Crystal	Space group	Case	Method	Result
Ca2MnS3	C2/m	at 4 GPa	DFT-PBEsol	d$_{max}$ from Ca to its first coordination shell 2.740 Å; ΔV/V -5.138 %
SrCaY4O8	Amm2	-	DFT-r2SCAN	d$_{max}$ from Ca to its first coordination shell 2.309 Å
CaPb3Ge2O8	C2	-1% uniaxial strain along [010]	DFT-HSE06	d$_{max}$ from Ca to its first coordination shell 2.483 Å; mean strain normal to the load axis 0.128 %
Ca$_{4}$AgSnN$_{2}$	No. 38	uniaxial [001] strain of -1.2%	DFT-r2SCAN	d$_{max}$ from Ca to its first coordination shell 2.524 Å; mean strain normal to the load axis 0.253 %
SrCaPdNiAs$_{4}$	No. 1	uniaxial [100] strain of -0.5%	DFT-r2SCAN	d$_{max}$ from Ca to its first coordination shell 3.509 Å; mean strain normal to the load axis 0.184 %
SrCaP4	C2	at 1 GPa	DFT-r2SCAN	d$_{max}$ from Ca to its first coordination shell 3.163 Å; ΔV/V -2.385 %
BaCaTi$_{2}$O$_{6}$	No. 38	biaxial ε$_{∥}$ = +3%, (010) plane	DFT-r2SCAN	d$_{max}$ from Ca to its first coordination shell 3.040 Å; strain along the (010) plane normal -1.344 %
Ca2V3O8	C2/m	+0.75% biaxial strain in the (001) plane	DFT-HSE06	d$_{max}$ from Ca to its first coordination shell 2.441 Å; strain along the (001) plane normal -0.689 %
CaCuO2	Cmmm	at 8 GPa	DFT-r2SCAN	d$_{max}$ from Ca to its first coordination shell 2.474 Å; ΔV/V -5.623 %
CaSc$_{2}$O$_{4}$	No. 62	uniaxial [010] strain of +1.5%	DFT-r2SCAN	d$_{max}$ from Ca to its first coordination shell 2.648 Å; mean strain normal to the load axis -0.369 %
SrCaMg$_{2}$Ag$_{4}$	No. 25	-	DFT-r2SCAN	d$_{max}$ from Ca to its first coordination shell 3.914 Å
CaAg$_{2}$	No. 74	biaxial ε$_{∥}$ = +1%, (001) plane	DFT-r2SCAN	d$_{max}$ from Ca to its first coordination shell 4.042 Å; strain along the (001) plane normal -1.058 %